Crystal & Case & Functional & Remark & Penetration of the Fermi level into the conduction band of the impurity-free host with as many electrons in a uniform positive background [eV] \\
\hline
heavily C-doped InN (P6₃mc) at a doping level of 8.9×10²⁰ cm⁻³ (2.78% of In replaced) & periodic array of neutral dopants, at the undoped r2SCAN lattice, site symmetry m, no spin-orbit coupling & TASK on r2SCAN geometries & not checked against measurements & 1.546 \\